Computed values

LiKSeCl<sub>6</sub> (space group P312) | r2SCAN+rVV10 shifted to the HSE06 gap | long-wavelength refractive index 2.03 | electronic contribution to the dielectric constant 4.12 | optical constant n at 589 nm 2.15 | optical anisotropy Δn in the long-wavelength limit 0.029 | Δn(589 nm) 0.043 | ν<sub>d</sub> 11
YLaCs<sub>2</sub>Se<sub>4</sub> (space group P-3m1) | r2SCAN+rVV10 shifted to the HSE06 gap | long-wavelength refractive index 2.25 | electronic contribution to the dielectric constant 5.07 | optical constant n at 589 nm 2.39 | optical anisotropy Δn in the long-wavelength limit 0.070 | Δn(589 nm) 0.095 | ν<sub>d</sub> 11
KWO<sub>8</sub>P<sub>2</sub> (space group P2<sub>1</sub>/c) | r2SCAN+U shifted to the HSE06 gap | long-wavelength refractive index 1.71 | electronic contribution to the dielectric constant 2.92 | optical constant n at 589 nm 1.74 | optical anisotropy Δn in the long-wavelength limit 0.100 | Δn(589 nm) 0.109 | ν<sub>d</sub> 35
FeSrTlCl<sub>5</sub> (space group C2/c) | r2SCAN+U+rVV10 shifted to the HSE06 gap | long-wavelength refractive index 1.74 | electronic contribution to the dielectric constant 3.04 | optical constant n at 589 nm 1.78 | optical anisotropy Δn in the long-wavelength limit 0.047 | Δn(589 nm) 0.052 | ν<sub>d</sub> 32
IrPtSr<sub>2</sub>O<sub>6</sub> (space group C2/m) | r2SCAN shifted to the HSE06 gap | long-wavelength refractive index 3.23 | electronic contribution to the dielectric constant 10.4 | optical constant n at 589 nm 2.27 | optical anisotropy Δn in the long-wavelength limit 0.957 | Δn(589 nm) 0.455 | direct absorption edge (α = 1 μm⁻¹) 1.22 eV
SnCdNa<sub>2</sub>O<sub>4</sub> (space group P2/m) | r2SCAN shifted to the HSE06 gap | long-wavelength refractive index 1.86 | electronic contribution to the dielectric constant 3.48 | optical constant n at 589 nm 1.91 | optical anisotropy Δn in the long-wavelength limit 0.083 | Δn(589 nm) 0.091 | ν<sub>d</sub> 26
MgZnSnO4 (space group Imma) | r2SCAN shifted to the HSE06 gap | long-wavelength refractive index 1.85 | electronic contribution to the dielectric constant 3.42 | optical constant n at 589 nm 1.88 | optical anisotropy Δn in the long-wavelength limit 0.037 | Δn(589 nm) 0.039 | ν<sub>d</sub> 35
C<sub>10</sub>H<sub>10</sub>N<sub>2</sub>O<sub>3</sub> (space group P-1) | r2SCAN+rVV10 shifted to the HSE06 gap | long-wavelength refractive index 1.90 | electronic contribution to the dielectric constant 3.62 | optical constant n at 589 nm 2.00 | optical anisotropy Δn in the long-wavelength limit 0.555 | Δn(589 nm) 0.686 | ν<sub>d</sub> 11
NbBaO<sub>2</sub>N (space group P4mm) | r2SCAN shifted to the HSE06 gap | long-wavelength refractive index 2.28 | electronic contribution to the dielectric constant 5.19 | optical constant n at 589 nm 2.35 | optical anisotropy Δn in the long-wavelength limit 0.233 | Δn(589 nm) 0.254 | ν<sub>d</sub> 23
ordered CuGaSe<sub>1.5</sub>S<sub>0.5</sub> (space group C2) | r2SCAN shifted to the HSE06 gap | long-wavelength refractive index 2.78 | electronic contribution to the dielectric constant 7.73 | optical constant n at 589 nm 3.10 | optical anisotropy Δn in the long-wavelength limit 0.034 | Δn(589 nm) 0.064 | direct absorption edge (α = 1 μm⁻¹) 1.65 eV
CaGe<sub>4</sub>O<sub>9</sub> (space group C2) | r2SCAN shifted to the HSE06 gap | long-wavelength refractive index 1.77 | electronic contribution to the dielectric constant 3.12 | optical constant n at 589 nm 1.79 | optical anisotropy Δn in the long-wavelength limit 0.021 | Δn(589 nm) 0.022 | ν<sub>d</sub> 52
Mo<sub>2</sub>MgO<sub>4</sub> (space group Fd-3m) | r2SCAN+U shifted to the HSE06 gap | long-wavelength refractive index 2.20 | electronic contribution to the dielectric constant 4.86 | optical constant n at 589 nm 2.31 | direct absorption edge (α = 1 μm⁻¹) 2.99 eV | computed onset energy in excess of the band gap E<sub>g</sub> 0.28 eV | direct absorption edge (α = 10 μm⁻¹) 3.53 eV
CrAg<sub>2</sub>BaS<sub>4</sub> (space group I222) | r2SCAN shifted to the HSE06 gap | long-wavelength refractive index 2.96 | electronic contribution to the dielectric constant 8.77 | optical constant n at 589 nm 2.72 | optical anisotropy Δn in the long-wavelength limit 0.278 | Δn(589 nm) 0.252 | direct absorption edge (α = 1 μm⁻¹) 0.83 eV
RbUO3 (space group Pm-3m) | r2SCAN+U shifted to the HSE06 gap | long-wavelength refractive index 2.03 | electronic contribution to the dielectric constant 4.13 | optical constant n at 589 nm 2.08 | ν<sub>d</sub> 28 | direct absorption edge (α = 1 μm⁻¹) 4.86 eV | computed onset energy in excess of the band gap E<sub>g</sub> 1.13 eV
Na<sub>3</sub>AsOS<sub>3</sub> (space group Cmc2<sub>1</sub>) | r2SCAN shifted to the HSE06 gap | long-wavelength refractive index 1.93 | electronic contribution to the dielectric constant 3.74 | optical constant n at 589 nm 2.00 | optical anisotropy Δn in the long-wavelength limit 0.176 | Δn(589 nm) 0.211 | ν<sub>d</sub> 19
C<sub>15</sub>H<sub>9</sub>NO<sub>3</sub> (space group P-1) | r2SCAN+rVV10 shifted to the HSE06 gap | long-wavelength refractive index 1.96 | electronic contribution to the dielectric constant 3.83 | optical constant n at 589 nm 2.07 | optical anisotropy Δn in the long-wavelength limit 0.668 | Δn(589 nm) 0.826 | ν<sub>d</sub> 9.5
Mn<sub>4</sub>SrO<sub>8</sub> (space group C2/m) | r2SCAN+U shifted to the HSE06 gap | long-wavelength refractive index 2.04 | electronic contribution to the dielectric constant 4.16 | optical constant n at 589 nm 2.12 | optical anisotropy Δn in the long-wavelength limit 0.309 | Δn(589 nm) 0.352 | direct absorption edge (α = 1 μm⁻¹) 3.14 eV
AcSr<sub>2</sub>NaO<sub>4</sub> (space group P2/m) | r2SCAN shifted to the HSE06 gap | long-wavelength refractive index 1.84 | electronic contribution to the dielectric constant 3.39 | optical constant n at 589 nm 1.88 | optical anisotropy Δn in the long-wavelength limit 0.038 | Δn(589 nm) 0.041 | ν<sub>d</sub> 36
Cm<sub>2</sub>PoO<sub>2</sub> (space group I4/mmm) | r2SCAN shifted to the HSE06 gap | long-wavelength refractive index 2.83 | electronic contribution to the dielectric constant 8.03 | optical constant n at 589 nm 3.25 | optical anisotropy Δn in the long-wavelength limit 0.292 | Δn(589 nm) 0.560 | direct absorption edge (α = 1 μm⁻¹) 1.88 eV
Rb2TeF8 (space group Imm2) | r2SCAN shifted to the HSE06 gap | long-wavelength refractive index 1.45 | electronic contribution to the dielectric constant 2.09 | optical constant n at 589 nm 1.46 | optical anisotropy Δn in the long-wavelength limit 0.031 | Δn(589 nm) 0.033 | ν<sub>d</sub> 71
AlSbI<sub>6</sub> (space group C2/m) | r2SCAN+rVV10 shifted to the HSE06 gap | long-wavelength refractive index 2.26 | electronic contribution to the dielectric constant 5.12 | optical constant n at 589 nm 2.45 | optical anisotropy Δn in the long-wavelength limit 0.106 | Δn(589 nm) 0.173 | direct absorption edge (α = 1 μm⁻¹) 2.74 eV
Cu2ZrSeS2 (space group C2/m) | r2SCAN shifted to the HSE06 gap | long-wavelength refractive index 3.05 | electronic contribution to the dielectric constant 9.28 | optical constant n at 589 nm 3.63 | optical anisotropy Δn in the long-wavelength limit 0.073 | Δn(589 nm) 0.129 | direct absorption edge (α = 1 μm⁻¹) 1.55 eV
CsRh5Se8 (space group C2/m) | r2SCAN shifted to the HSE06 gap | long-wavelength refractive index 4.11 | electronic contribution to the dielectric constant 16.9 | optical constant n at 589 nm 4.37 | optical anisotropy Δn in the long-wavelength limit 0.415 | Δn(589 nm) 1.267 | direct absorption edge (α = 1 μm⁻¹) 1.31 eV
BiK<sub>2</sub>HCl<sub>6</sub> (space group P1) | r2SCAN shifted to the HSE06 gap + spin-orbit coupling | long-wavelength refractive index 1.81 | electronic contribution to the dielectric constant 3.27 | optical constant n at 589 nm 1.87 | optical anisotropy Δn in the long-wavelength limit 0.074 | Δn(589 nm) 0.087 | ν<sub>d</sub> 18